First-principles data

Within r2SCAN+rVV10, CaScTaN3 in P3m1 is found to have a minimum plasma energy over polarizations of 2.00 eV, a solar absorptivity of a planar surface of 61 %, a plasmonic quality factor −ε<sub>1</sub>/ε<sub>2</sub> at 1550 nm of 4.26, an optical reflectance for 1550 nm light of 69 %, a visible light transmission (VLT) at 10 nm film thickness of 54 % and a polarization contrast in reflectance at 1550 nm of 73 points.
Within r²SCAN, barium magnesium rhenium oxide in No. 225 is found to have a minimum plasma energy over polarizations of 1.44 eV, a solar absorptivity of a planar surface of 81 %, a plasmonic quality factor −ε<sub>1</sub>/ε<sub>2</sub> at 633 nm of 0.00, an optical reflectance for 633 nm light of 13 %, a visible light transmission (VLT) at 10 nm film thickness of 95 % and a polarization contrast in reflectance at 633 nm of 0 points.
Within r²SCAN, Li<sub>4</sub>Cu<sub>2</sub>AlSn in No. 115 is found to have a minimum plasma energy over polarizations of 6.17 eV, a solar absorptivity of a planar surface of 22 %, a plasmonic quality factor −ε<sub>1</sub>/ε<sub>2</sub> at 800 nm of 5.15, an optical reflectance for 800 nm light of 92 %, a visible light transmission (VLT) at 10 nm film thickness of 76 % and a polarization contrast in reflectance at 800 nm of 2 points.
Within r²SCAN, Sr2Ti2O5 in P4/mmm is found to have a minimum plasma energy over polarizations of 2.12 eV, a solar absorptivity of a planar surface of 68 %, a plasmonic quality factor −ε<sub>1</sub>/ε<sub>2</sub> at 633 nm of 0.00, an optical reflectance for 633 nm light of 30 %, a visible light transmission (VLT) at 10 nm film thickness of 93 % and a polarization contrast in reflectance at 633 nm of 60 points.
Within GGA-PBEsol, Au2Ga2Sb in I4/mmm (wavelength: 633, thickness: 10) is found to have a minimum plasma energy over polarizations of 6.04 eV, a second-highest principal plasma energy divided by the highest of 1, an optical reflectance for 633 nm light of 71 %, a plasmonic quality factor −ε<sub>1</sub>/ε<sub>2</sub> at 633 nm of 0.78, a lightness in CIE L*a*b* colour space of 87 and an a* (CIE 1976 L*a*b*) of 0.00.
Within GGA-PBE, TiAl3-type TaGa<sub>3</sub> (wavelength: 633, thickness: 10) is found to have a minimum plasma energy over polarizations of 2.76 eV, a first plasmon energy of 15.12 eV, an optical reflectance for 633 nm light of 55 %, a plasmonic quality factor −ε<sub>1</sub>/ε<sub>2</sub> at 633 nm of 0.00, a lightness in CIE L*a*b* colour space of 81 and an a* (CIE 1976 L*a*b*) of -1.
Ag<sub>2</sub>Te<sub>3</sub>S in No. 164 was studied in r2SCAN+rVV10, where its minimum plasma energy over polarizations equals 2.10 eV and its mean imaginary relative permittivity ε″ due to interband transitions in the 800–2500 nm range equals 70.0.
Within r²SCAN, LiAuZn<sub>2</sub> in No. 225 is found to have a minimum plasma energy over polarizations of 8.96 eV, a solar absorptivity of a planar surface of 17 %, a plasmonic quality factor −ε<sub>1</sub>/ε<sub>2</sub> at 633 nm of 3.93, an optical reflectance for 633 nm light of 89 % and a visible light transmission (VLT) at 10 nm film thickness of 49 %.
YBrF in No. 129 was studied in r²SCAN, where its minimum plasma energy over polarizations equals 1.42 eV, its solar absorptivity of a planar surface equals 58 %, its plasmonic quality factor −ε<sub>1</sub>/ε<sub>2</sub> at 1550 nm equals 1.19, its optical reflectance for 1550 nm light equals 63 % and its polarization contrast in reflectance at 1550 nm equals 51 points.
YCd3 in Pm-3m (wavelength: 633, thickness: 10) was studied in GGA-PBE, where its minimum plasma energy over polarizations equals 5.89 eV, its first plasmon energy equals 9.82 eV, its width of the transparency window above the lowest plasmon equals 1.07 eV, its optical reflectance for 633 nm light equals 61 %, its plasmonic quality factor −ε<sub>1</sub>/ε<sub>2</sub> at 633 nm equals 0.61 and its lightness in CIE L*a*b* colour space equals 80.
NaW<sub>2</sub>O<sub>6</sub> in No. 83 was studied in r²SCAN, where its minimum plasma energy over polarizations equals 2.99 eV, its solar absorptivity of a planar surface equals 52 %, its plasmonic quality factor −ε<sub>1</sub>/ε<sub>2</sub> at 633 nm equals 0.00, its optical reflectance for 633 nm light equals 27 %, its visible light transmission (VLT) at 10 nm film thickness equals 96 % and its polarization contrast in reflectance at 633 nm equals 78 points.
Within r²SCAN, CsRbAu in No. 12 is found to have a minimum plasma energy over polarizations of 1.48 eV, a solar absorptivity of a planar surface of 69 %, a visible light transmission (VLT) at 200 nm film thickness of 5 % and a second-highest principal plasma energy divided by the highest of 0.91.
Within r²SCAN, AgWO3 in Pm-3m is found to have a minimum plasma energy over polarizations of 5.10 eV, a solar absorptivity of a planar surface of 38 %, a plasmonic quality factor −ε<sub>1</sub>/ε<sub>2</sub> at 633 nm of 2.39, an optical reflectance for 633 nm light of 70 %, a visible light transmission (VLT) at 10 nm film thickness of 92 % and a polarization contrast in reflectance at 633 nm of 0 points.
SrAgO<sub>2</sub> in No. 123 was studied in r²SCAN, where its minimum plasma energy over polarizations equals 0.69 eV, its solar absorptivity of a planar surface equals 52 %, its plasmonic quality factor −ε<sub>1</sub>/ε<sub>2</sub> at 633 nm equals 0.39, its optical reflectance for 633 nm light equals 51 %, its visible light transmission (VLT) at 10 nm film thickness equals 89 % and its polarization contrast in reflectance at 633 nm equals 58 points.
Within r²SCAN, Sc<sub>3</sub>NiC<sub>4</sub> in No. 71 (wavelength: 550, thickness: 10) is found to have a minimum plasma energy over polarizations of 1.61 eV, an optical reflectance for 550 nm light of 43 %, a plasmonic quality factor −ε<sub>1</sub>/ε<sub>2</sub> at 550 nm of 0.00, a lightness in CIE L*a*b* colour space of 71, an a* (CIE 1976 L*a*b*) of 2 and a b* of 7.
Within GGA-PBEsol, Y<sub>5</sub>Ru<sub>2</sub>Ge in No. 140 (wavelength: 633, thickness: 10) is found to have a minimum plasma energy over polarizations of 2.22 eV, a second-highest principal plasma energy divided by the highest of 0.79, an optical reflectance for 633 nm light of 57 %, a plasmonic quality factor −ε<sub>1</sub>/ε<sub>2</sub> at 633 nm of 0.13, a lightness in CIE L*a*b* colour space of 80 and an a* (CIE 1976 L*a*b*) of 1.
Within GGA-PBE, MgAuAl in F-43m (wavelength: 633, thickness: 10) is found to have a minimum plasma energy over polarizations of 7.53 eV, a width of the transparency window above the lowest plasmon of 0.00 eV, an optical reflectance for 633 nm light of 86 %, a plasmonic quality factor −ε<sub>1</sub>/ε<sub>2</sub> at 633 nm of 3.08, a lightness in CIE L*a*b* colour space of 90 and an a* (CIE 1976 L*a*b*) of -6.
RaAg<sub>2</sub> in No. 191 (wavelength: 633, thickness: 10) was studied in r²SCAN, where its minimum plasma energy over polarizations equals 3.37 eV, its optical reflectance for 633 nm light equals 58 %, its plasmonic quality factor −ε<sub>1</sub>/ε<sub>2</sub> at 633 nm equals 0.53, its lightness in CIE L*a*b* colour space equals 81, its a* (CIE 1976 L*a*b*) equals -3 and its b* equals 6.
Y<sub>2</sub>PtAu in No. 225 (wavelength: 633, thickness: 10) was studied in GGA-PBEsol, where its minimum plasma energy over polarizations equals 5.83 eV, its optical reflectance for 633 nm light equals 43 %, its plasmonic quality factor −ε<sub>1</sub>/ε<sub>2</sub> at 633 nm equals 0.32, its lightness in CIE L*a*b* colour space equals 65, its a* (CIE 1976 L*a*b*) equals 7 and its b* equals 4.
Within r2SCAN+rVV10, TlCu2S2 in I4/mmm is found to have a minimum plasma energy over polarizations of 1.95 eV, a solar absorptivity of a planar surface of 64 %, a plasmonic quality factor −ε<sub>1</sub>/ε<sub>2</sub> at 1064 nm of 1.50, an optical reflectance for 1064 nm light of 53 %, a visible light transmission (VLT) at 10 nm film thickness of 54 % and a polarization contrast in reflectance at 1064 nm of 71 points.
Within r²SCAN, Y2CuO2 in I4/mmm is found to have a minimum plasma energy over polarizations of 0.60 eV, a solar absorptivity of a planar surface of 56 %, a visible light transmission (VLT) at 200 nm film thickness of 3 % and a second-highest principal plasma energy divided by the highest of 1.
Within r2SCAN+rVV10, YCBr in No. 12 is found to have a minimum plasma energy over polarizations of 0.34 eV, a solar absorptivity of a planar surface of 54 %, a plasmonic quality factor −ε<sub>1</sub>/ε<sub>2</sub> at 633 nm of 0.00, an optical reflectance for 633 nm light of 35 %, a visible light transmission (VLT) at 10 nm film thickness of 93 % and a polarization contrast in reflectance at 633 nm of 82 points.
Within r2SCAN+rVV10, YZrNbN<sub>3</sub> in No. 156 is found to have a minimum plasma energy over polarizations of 4.68 eV, a solar absorptivity of a planar surface of 32 %, a plasmonic quality factor −ε<sub>1</sub>/ε<sub>2</sub> at 633 nm of 1.14 and an optical reflectance for 633 nm light of 75 %.
Within r²SCAN, Li3Pb4 in P4/mmm is found to have a minimum plasma energy over polarizations of 9.00 eV, a solar absorptivity of a planar surface of 4 %, a plasmonic quality factor −ε<sub>1</sub>/ε<sub>2</sub> at 250 nm of 0.07, an optical reflectance for 250 nm light of 35 %, a visible light transmission (VLT) at 10 nm film thickness of 39 % and a polarization contrast in reflectance at 250 nm of 3 points.
Within r²SCAN, HfNbTe in No. 129 (wavelength: 633, thickness: 10) is found to have a minimum plasma energy over polarizations of 1.25 eV, an optical reflectance for 633 nm light of 49 %, a plasmonic quality factor −ε<sub>1</sub>/ε<sub>2</sub> at 633 nm of 0.00, a lightness in CIE L*a*b* colour space of 74, an a* (CIE 1976 L*a*b*) of -1 and a b* of 4.
Within GGA-PBEsol, SrGa<sub>8</sub> in No. 139 (wavelength: 800, thickness: 10) is found to have a minimum plasma energy over polarizations of 4.41 eV, a second-highest principal plasma energy divided by the highest of 1, an optical reflectance for 800 nm light of 79 %, a plasmonic quality factor −ε<sub>1</sub>/ε<sub>2</sub> at 800 nm of 0.61, a lightness in CIE L*a*b* colour space of 91 and an a* (CIE 1976 L*a*b*) of 0.00.
SrAu in No. 62 (wavelength: 633, thickness: 10) was studied in GGA-PBEsol, where its minimum plasma energy over polarizations equals 3.07 eV, its second-highest principal plasma energy divided by the highest equals 0.90, its optical reflectance for 633 nm light equals 61 %, its plasmonic quality factor −ε<sub>1</sub>/ε<sub>2</sub> at 633 nm equals 0.78, its lightness in CIE L*a*b* colour space equals 75 and its a* (CIE 1976 L*a*b*) equals 6.
Li3Lu2Te4 in R-3m (wavelength: 633, thickness: 10) was studied in r²SCAN, where its minimum plasma energy over polarizations equals 0.62 eV, its second-highest principal plasma energy divided by the highest equals 1, its width of the transparency window above the lowest plasmon equals 0.00 eV, its optical reflectance for 633 nm light equals 16 %, its plasmonic quality factor −ε<sub>1</sub>/ε<sub>2</sub> at 633 nm equals 0.00 and its lightness in CIE L*a*b* colour space equals 51.
Within GGA-PBEsol, SrCaTl in No. 62 (wavelength: 300, thickness: 10) is found to have a minimum plasma energy over polarizations of 1.27 eV, a second-highest principal plasma energy divided by the highest of 0.82, an optical reflectance for 300 nm light of 40 %, a plasmonic quality factor −ε<sub>1</sub>/ε<sub>2</sub> at 300 nm of 0.43, a lightness in CIE L*a*b* colour space of 82 and an a* (CIE 1976 L*a*b*) of -4.
CaMg<sub>2</sub> in No. 194 (wavelength: 250, thickness: 10) was studied in GGA-PBE, where its minimum plasma energy over polarizations equals 4.29 eV, its optical reflectance for 250 nm light equals 62 %, its plasmonic quality factor −ε<sub>1</sub>/ε<sub>2</sub> at 250 nm equals 1.49, its lightness in CIE L*a*b* colour space equals 89, its a* (CIE 1976 L*a*b*) equals 0.00 and its b* equals 5.
niobium monotelluride in No. 225 (wavelength: 633, thickness: 10) was studied in r²SCAN, where its minimum plasma energy over polarizations equals 6.74 eV, its optical reflectance for 633 nm light equals 79 %, its plasmonic quality factor −ε<sub>1</sub>/ε<sub>2</sub> at 633 nm equals 1.46, its lightness in CIE L*a*b* colour space equals 89, its a* (CIE 1976 L*a*b*) equals -3 and its b* equals 13.
Within r2SCAN+rVV10, CuHg<sub>2</sub>SbF<sub>6</sub> in No. 162 is found to have a minimum plasma energy over polarizations of 0.08 eV, a solar absorptivity of a planar surface of 48 %, a plasmonic quality factor −ε<sub>1</sub>/ε<sub>2</sub> at 633 nm of 1.15 and an optical reflectance for 633 nm light of 50 %.